## monoclinic ZrO2 (P21/c), Nb on Zr's site next to Sc on Zr's site, charge -1, spin 1/2, about C1 symmetry, nucleus: Zr with 7 O at 2.04 to 2.29 Å, 3.41 Å from the atom with the most spin
PBEsol on HSE06 geometries results
remark: hardly checked against measurements for such a metal; the isotropic part lacks core polarization
⁹¹Zr anisotropic hyperfine coupling constant b (A∥ = a + 2b): 0.94 MHz